First-principles data

Compound; Symmetry; Case; Functional; Mean distance to the nearest neighbour [Å]; Distance between the film's outermost nuclei [Å]; Shortest distance between two atoms [Å]
Ba4PI5; C2/m, no. 12; (100) slab, d_slab = 10.1 Å; HSE; 3.329; 7.011; 3.134
MgCd2Zn2S5; Cm, no. 8; (010) slab, d_slab = 7.9 Å; HSE; 2.348; 6.466; 2.263
AgCuIn2Bi2; F222, no. 22; (110) slab, d_slab = 7.2 Å; r²SCAN; 2.759; 7.338; 2.676
Cd4HgS4Te; Imm2, no. 44; (100) slab, d_slab = 4.2 Å; HSE; 2.492; 3.761; 2.450
YPd2Sn2; P4/nmm, no. 129; (100) slab, d_slab = 6.6 Å; r²SCAN; 2.708; 5.243; 2.555
Rb2MoO2S2; C2/c, no. 15; (001) slab, d_slab = 12.7 Å; HSE; 2.211; 11.93; 1.727
LaYO3; R-3, no. 148; (0001) slab, d_slab = 10.2 Å; HSE; 2.241; 9.108; 2.171
Cs2Se; Fdd2; (010) surface, 19.2 Å film; GGA-PBEsol; 3.470; 17.09; 3.463
Sc2PtPdGa4; Amm2, no. 38; (010) slab, d_slab = 10.6 Å; r²SCAN; 2.604; 8.655; 2.512
InSnBr3; R-3, no. 148; (0001) slab, d_slab = 14.2 Å; GGA-PBEsol; 2.936; 12.73; 2.864
In2Te3; R-3c; (0001) surface, 10.0 Å film; r²SCAN; 2.955; 6.903; 2.894
Ti3InS6; R-3, no. 148; (11-20) slab, d_slab = 5.8 Å; r²SCAN; 2.367; 4.290; 2.276
W3Cr2; P4/mmm, no. 123; (110) slab, d_slab = 8.6 Å; r²SCAN; 2.541; 6.605; 2.475
Mo5Ag; C2/m; (100) surface, 7.7 Å film; r²SCAN; 2.496; 6.014; 2.331
TaMnGe; P-62m, no. 189; (10-10) slab, d_slab = 22.2 Å; GGA-PBEsol; 2.468; 21.03; 2.335
pyrite-type SnN2; -; (001) slab, d_slab = 12.7 Å; HSE; 1.693; 11.05; 1.458